Simulation summary

| Crystal | Case | Functional | Remark | Result |
|---|---|---|---|---|
| OH_ads → H_ads + O_ads on the (0001) surface of ruthenium | - | rev-vdW-DF2 | - | length of the breaking O-H bond in the transition state 1.33 Å; ν‡ (magnitude of the imaginary frequency, fixed slab) 1391 1/cm; net charge on the adsorbate at the saddle point (Bader partitioning) -0.65 e; zero-point energy correction to the forward activation energy -0.15 eV |
| amorphous InGaZnO4 quenched at 270 K/ps | O atom (bonded to 2 In and 1 Zn at 1.88 to 2.10 Å), defect-free, melt-quenched sample 8 | r2SCAN with semicore states | such values missed their lab check; a learned potential made the glass | ¹⁷O quadrupolar coupling constant C_Q 4.34 MHz |
| clean GaN(10-10) | etch step Br2(g) → Br (on 1 Ga) + Br (on 1 N) (Br2 breaking its Br-Br bond), computational cell spanning 0.99 nm² in the surface plane | rev-vdW-DF2//r2SCAN+rVV10 | not checked against measurements | initial-state adsorption energy Ead (negative for binding) -1.30 eV; product energy relative to the separated reactants -1.88 eV |
| gas-phase reaction Ru(cyclo[CHCHCHCHN])(EtCp) + Si(OH)4 → Ru(OSi(OH)3)(EtCp) + cyclo[CHCHCHCHNH] | second reactant: a molecular model of a silanol, in a model with no Si-H; surface modeled: silica | PW6B95-D3(BJ)//ωB97X-D3(BJ) | not checked against measurements; the new group bends back onto the metal, which a surface may not allow | enthalpy of reaction at 298 K 129.0 kJ mol⁻¹ |
| non-crystalline HfO2 with 6.7 surface OH groups per square nanometer | H2O adsorbed on a full inhibitor layer of methoxytrimethylsilane (bound by SiMe3(OMe) + H* → SiC3H9* + CH4O; 2.5 per nm²), cell footprint 1.19 nm² | HSE06-D3(BJ)//r2SCAN+rVV10 | r2SCAN+rVV10 missed its lab check on layers' densities and losses; one patch of a glass that a learned potential made | energy change on adsorption of the intact molecule (negative if bound) -0.88 eV |
| gas-phase reaction Y(OMe)3 → YH(OMe)2 + HCHO | - | ωB97M(2)//PBE0-D3(BJ) | not checked against measurements | reaction enthalpy at 298 K 263.6 kJ mol⁻¹ |
| 1,5-cyclooctadiene adsorbed on hydroxylated α-Al2O3(0001), with 15.3 bridging OH per nm² | molecular adsorption, coverage 0.73 nm⁻² | r2SCAN+rVV10 | - | E_def(surface) 0.00 eV; energy cost of distorting the adsorbate from its free geometry to its adsorbed geometry 0.01 eV; interaction energy of the deformed adsorbate and surface -0.77 eV; non-local dispersion part of the adsorption energy -0.42 eV |
| α-cristobalite SiO2(101) slab with single (Q3) silanols at a coverage of 4.9 nm⁻² | Al atom (in C3H8AlO2; bonded to 2 O, and to 2 O of the surface) of the adsorbed product of the step O-AlMe(OiPr)* + H2O → O-Al(OH)(OiPr)* + CH4 (earlier: AlMe2(OiPr) monomer binds at O-H and loses Me as CH4), adsorbed at a surface density of 0.61 × 10¹⁴ per cm² | r2SCAN on r2SCAN+rVV10 geometries | the product may have lower forms | ground-state q_Bader(Al) 2.48 e; atoms-in-molecules (AIM) charge on Al with the core vacancy present and its charge counted 2.97 e; adsorbate's uptake of Bader electrons in response to core ionisation (overstates the charge transfer) 0.25 |
| 4H-SiC(0001) slab with one H adsorbed on every first-layer Si atom | band of the antisymmetric Mo-O stretch of O bonded to Mo (one mode per cell) at the reacting site after the step Si-H* + MoO2Cl2 → Si-MoO2Cl* + HCl, cell covering 1.0 square nanometres | PBEsol | the product may have lower forms | mean bond length ⟨r⟩ of the stretching bonds 1.683 Å |
| layered hexagonal phase of AlN with a boron cation fraction of 4.17%, constrained to stay flat | no applied stress, one SQS realization with cell contents Al46B2N48 | LDA | not checked against measurements | unit-cell dimension a 3.236 Å; c-axis lattice constant 4.155 Å |
| Al substituting for Sc at the coincidence interface of Al3Sc(111) with Ti-terminated TiN(111) | single antisite per 0.87 nm², domain-matched 1:4 in surface cells, rotated 0°, residual strain of -3.4% and -3.4% in the TiN | r2SCAN | this method missed its lab check; an idealized interface, with no sites tried inside the TiN; the conductor would break within itself first | Rice–Wang cohesion change ΔW_sep per antisite atom on the TiN fracture surface (negative means embrittling, positive means strengthening) 1.51 eV; ΔW_sep/A, antisite atom on the TiN fracture surface 0.28 J m-2 |
| a-In–Ga–Zn–O with cation ratio In:Ga:Zn = 1:1:4 | O atom (neighbours Ga at 1.90 Å (which has 4 O), Zn at 2.02 Å (5 O), Zn at 2.07 Å (4 O), Zn at 2.10 Å (5 O); 3.96 Å from the defect) at an O vacancy (charge 0; the missing O was bonded to 1 In, 1 Ga and 1 Zn; nearest metals Ga at 1.4 Å, Zn at 1.5 Å, In at 2.8 Å, Ga at 3.3 Å and Zn at 3.5 Å), 1 eV smearing, energy calibration from the experimental ZnO peak position | r2SCAN with half a core hole | not checked against measurements; a learned potential made the glass | O K-edge XANES peak height (absolute cross section, peak 1 of 2) 1.08 Mb; O K-edge XAS peak cross-section (peak 2 of 2) 1.00 Mb |